DFT results

tetragonal Cu2WTe4 (space group No. 121) by r2SCAN → shear modulus 13 GPa, Young's modulus 32 GPa